CGe2La2Os2 in No. 12 was studied in r2SCAN, where its Fermi-level density of states equals 0.49 per eV per atom.

Within r2SCAN, InO6RuZn2 in No. 15 is found to have a bulk modulus divided by modulus of rigidity of 3.01, a longitudinal sound velocity v_L of 6.07 km/s, a transverse wave speed c_T of 2.91 km/s, an average acoustic velocity of 3.27 km/s, a Debye temperature θ_D of 427 K and a minimum lattice thermal conductivity of 1.3 W/(m K).

Within r2SCAN+rVV10, C6H11ClNO2Rh in No. 2 is found to have an electron density-of-states effective mass of 7.9 m_e, a N_C (300 K) of 5.5e+20 per cm³, a splitting between the lowest and second-lowest conduction bands of 0.07 eV, a hole effective mass m_h* of 39 m_e, a hole density-of-states effective mass of 16 m_e and an effective density of states at the valence band edge at room temperature of 1.7e+21 per cm³.

Within r2SCAN+rVV10, NH4Gd(C2O4)2·H2O in No. 13 is found to have a bulk modulus divided by modulus of rigidity of 2.07, a longitudinal sound velocity v_L of 4.16 km/s, a transverse wave speed c_T of 2.25 km/s, an average acoustic velocity of 2.52 km/s, a Debye temperature θ_D of 343 K and a minimum lattice thermal conductivity of 1.0 W/(m K).

Within r2SCAN, PRhY in No. 198 is found to have a modulus of rigidity of 42.4 GPa, an E of 115 GPa, a Poisson ratio of 0.36, a volumetric mass density of 6.50 g/cc, a bulk modulus of 133 GPa and a universal anisotropy index A^U of 0.48.

Within r2SCAN, Au8Ca3Ga3 in No. 12 is found to have an E_f of -0.62 eV atom⁻¹.

Br2Tc in No. 12 was studied in r2SCAN + SOC, where its valence-band spin splitting Δ_v equals 0.00 meV, its valence-band spin-splitting constant equals 0.00 eV Å, its conduction-band spin splitting Δ_c equals 0.00 meV and its linear spin-splitting coefficient of the conduction band equals 0.00 eV Å.

Within r2SCAN, Ag2BiSbSe4 in I-4m2 is found to have an occupation n_4d per Ag atom of 9.9, a DOS-weighted average of E − E_F over occupied Ag 4d states of -3.66 eV, an occupation n_6s per Bi atom of 1.9, a DOS-weighted average of E − E_F over occupied Bi 6s states of -11.11 eV, an occupation n_6p per Bi atom of 2.3 and an occupation n_5s per Sb atom of 1.9.

Within r2SCAN, Al3Zr4 in No. 191 is found to have a volume of 19.8 Å3/atom.

Hf2Ni9Sn in No. 123 was studied in r2SCAN, where its N(E_F) with SOC equals 0.15 per eV per atom.

CH5N7O3 in No. 15 was studied in r2SCAN+rVV10, where its minimum hydrogen–nitrogen bond distance d_min equals 1.01 Å, its minimum oxygen–nitrogen bond distance d_min equals 1.24 Å, its N–N nearest-neighbor distance equals 1.26 Å and its minimum carbon–nitrogen bond distance d_min equals 1.31 Å.

Cd2SnAs4 in Pnma was studied in r2SCAN+rVV10 shifted to the HSE06 gap, where its refractive index n along [100] at λ = 589 nm equals 4.19, its refractive index n_b at 589 nm equals 3.89 and its n (E ∥ c, λ = 589 nm) equals 4.39.

PdRhZn2 in No. 225 was studied in r2SCAN, where its unscreened Drude plasma frequency ħω_p equals 5.65 eV, its position of the lowest plasmon resonance equals 19.00 eV, its LSPR quality factor −ε′/ε″ (λ = 633 nm) equals 0.04, its solar absorptance at zero transmittance equals 42 %, its daylight transmission at 10 nm thickness equals 25 % and its mean imaginary dielectric constant ε₂ due to interband transitions at wavelengths of 800 to 2500 nm equals 19.

Ca2Cu4Ga3Pd in No. 115 was studied in r2SCAN, where its unscreened Drude plasma frequency ħω_p equals 5.81 eV, its minimum unscreened ħω_p over polarizations equals 4.56 eV, its position of the lowest plasmon resonance equals 12.46 eV, its LSPR quality factor −ε′/ε″ (λ = 633 nm) equals 1.4, its solar absorptance at zero transmittance equals 25 % and its daylight transmission at 10 nm thickness equals 39 %.

Within r2SCAN, Sb3Sc4Se in No. 25 is found to have a minimum scandium–selenium bond distance d_min of 2.87 Å and a minimum scandium–antimony bond distance d_min of 2.90 Å.

CoRuSc in No. 74 was studied in r2SCAN, where its avg. Bader vol. (Sc) equals 10.7 Å3, its avg. Bader vol. (Co) equals 14.6 Å3 and its avg. Bader vol. (Ru) equals 19.8 Å3.

Within r2SCAN, Ag6S2Te in No. 15 is found to have an electron effective mass of 0.18 m_e.

Within r2SCAN+U, F10K4Pu in No. 12 is found to have an E_f of -3.04 eV atom⁻¹.

Within r2SCAN, C2S2YZr3 in No. 156 is found to have a resistivity × MFP, worst axis of 67.2 ×10⁻¹⁶ Ω m².

Within r2SCAN, Al3Cu2Ni3 in No. 2 is found to have a PDOS(E_F) of nickel 3d orbitals per eV per atom of Ni of 0.53, a PDOS(E_F) of copper 3d orbitals per eV per atom of Cu of 0.11 and a PDOS(E_F) of aluminum 3p orbitals per eV per atom of Al of 0.31.

Bi4Ca2In in No. 139 was studied in r2SCAN+rVV10, where its intensity reflection coefficient at 450 nm equals 64 %, its intensity reflection coefficient at 550 nm equals 67 %, its intensity reflection coefficient at 633 nm equals 71 % and its intensity reflection coefficient at 650 nm equals 73 %.

Within r2SCAN, HfPd2Zn3 in No. 99 is found to have an intraband plasma frequency of 4.85 eV, an rms Fermi velocity ⟨v_F²⟩^(1/2) of 5.60 ×10⁵ m/s, a resistivity–mean free path product (ρλ) of 12.7 ×10⁻¹⁶ Ω m², a lowest free-carrier plasma energy of 3.87 eV, an ω_p,max of 5.27 eV and a ρλ along the most favorable axis of 10.6 ×10⁻¹⁶ Ω m².

Within r2SCAN+rVV10, Br2H6N2Sr in No. 12 is found to have a V_zz(Sr) of -7.90 ×10²¹ V/m², an asymmetry parameter of the electric field gradient at Sr of 0.32, a magnitude of e²qQ/h at the Sr site of 58.3 MHz, a max. NQR freq. (Sr) of 9.63 MHz, a V_zz(N) of -7.16 ×10²¹ V/m² and an asymmetry parameter of the electric field gradient at N of 0.03.

LaLuNi2Si4 in No. 38 was studied in r2SCAN, where its intensity reflection coefficient at 450 nm equals 46 %, its intensity reflection coefficient at 550 nm equals 48 %, its intensity reflection coefficient at 633 nm equals 50 % and its intensity reflection coefficient at 650 nm equals 50 %.

IrMgNiZn in No. 216 was studied in r2SCAN, where its imaginary part of the dielectric constant due to interband transitions at 3 eV equals 8.8 and its imaginary part of the dielectric constant due to interband transitions at 5 eV equals 7.7.

Within r2SCAN+rVV10, Cs2EuSb2Sr in No. 115 is found to have a volume of 46.2 Å3/atom.

Within r2SCAN, PtS2Sc6Se3 in No. 12 is found to have an imaginary part of the dielectric constant due to interband transitions at 0.5 eV of 60, an imaginary part of the dielectric constant due to interband transitions at 0.75 eV of 34, an imaginary part of the dielectric constant due to interband transitions at 1 eV of 27, an imaginary part of the dielectric constant due to interband transitions at 1.25 eV of 17, an imaginary part of the dielectric constant due to interband transitions at 1.5 eV of 10 and an imaginary part of the dielectric constant due to interband transitions at 2 eV of 7.6.

BaGa2Pt5 in No. 71 was studied in r2SCAN, where its calculated energy gap equals 0.00 eV.

Within r2SCAN+U, FMn4O7 in No. 4 is found to have a volume of 9.6 Å3/atom.

La2Pd3AuSb4 in P-4m2 was studied in r2SCAN, where its volume equals 23.4 Å3/atom.

Within r2SCAN, As8AuPd3 in No. 148 is found to have a resistivity × MFP, worst axis of 25.9 ×10⁻¹⁶ Ω m².

Within r2SCAN+U, Ra2MnF6 in P-3m1 is found to have an energy above the ground-state hull of 0.0 meV/atom, a volumetric mass density of 7.14 g/cc and a formation energy per atom including spin-orbit coupling of -3.720 eV atom⁻¹.